When CaHfF₆ (calcium hafnium fluoride) (Cmme) is calculated with r2SCAN, the mean Bader charge on calcium atoms is 1.74 e, the mean Bader charge on hafnium atoms is 2.93 e and the mean Bader charge on fluorine atoms is -0.78 e.
We ran r2SCAN on CaPdAgIn intermetallic (F-43m) and found that its mean Bader charge on calcium atoms is 1.36 e, its mean Bader charge on palladium atoms is -0.92 e, its mean Bader charge on silver atoms is -0.55 e and its mean Bader charge on indium atoms is 0.12 e.
We ran r²SCAN+rVV10 on C₉H₈Br₂O₃ (P2₁) and found that its mean Bader charge on carbon atoms is 0.26 e, its mean Bader charge on hydrogen atoms is 0.14 e, its mean Bader charge on oxygen atoms is -1.15 e and its mean Bader charge on bromine atoms is 0.01 e.
When Ni (P6₃/mmc) is calculated with r2SCAN, the mean Bader charge on nickel atoms is 0.00 e.
When BaZnH₄ (barium zinc hydride) (I4₁/amd) is calculated with r2SCAN, the mean Bader charge on barium atoms is 1.51 e, the mean Bader charge on zinc atoms is 0.65 e and the mean Bader charge on hydrogen atoms is -0.54 e.
We ran r²SCAN+rVV10 on TlCdScTe₃ (thallium cadmium scandium telluride) (P2₁/m) and found that its mean Bader charge on thallium atoms is 0.53 e, its mean Bader charge on cadmium atoms is 0.49 e, its mean Bader charge on scandium atoms is 1.70 e and its mean Bader charge on tellurium atoms is -0.90 e.
When Sc₅TaN₆ (scandium tantalum nitride) (C2/m) is calculated with r2SCAN, the mean Bader charge on scandium atoms is 1.81 e, the mean Bader charge on tantalum atoms is 2.34 e and the mean Bader charge on nitrogen atoms is -1.90 e.
We ran r2SCAN on CaYNi₂As₂ (calcium yttrium nickel arsenide) (P-3m1) and found that its mean Bader charge on calcium atoms is 1.42 e, its mean Bader charge on yttrium atoms is 1.78 e, its mean Bader charge on nickel atoms is -0.43 e and its mean Bader charge on arsenic atoms is -1.17 e.
We ran r²SCAN+rVV10 on AgSb2Te3 (Immm) and found that its mean Bader charge on silver atoms is 0.20 e, its mean Bader charge on antimony atoms is 0.43 e and its mean Bader charge on tellurium atoms is -0.35 e.
When Ag8BSe6 (Pmn21) is calculated with r2SCAN, the mean Bader charge on silver atoms is 0.31 e, the mean Bader charge on boron atoms is 0.83 e and the mean Bader charge on selenium atoms is -0.55 e.
When C6H4Cl5NSTe2 (P-1) is calculated with r²SCAN+rVV10, the mean Bader charge on carbon atoms is 0.06 e, the mean Bader charge on hydrogen atoms is 0.10 e, the mean Bader charge on nitrogen atoms is -1.29 e, the mean Bader charge on tellurium atoms is 1.61 e, the mean Bader charge on sulfur atoms is 0.03 e and the mean Bader charge on chlorine atoms is -0.54 e.
We ran r2SCAN on Pd₆Au₅In intermetallic (Immm) and found that its mean Bader charge on palladium atoms is -0.02 e, its mean Bader charge on gold atoms is -0.15 e and its mean Bader charge on indium atoms is 0.91 e.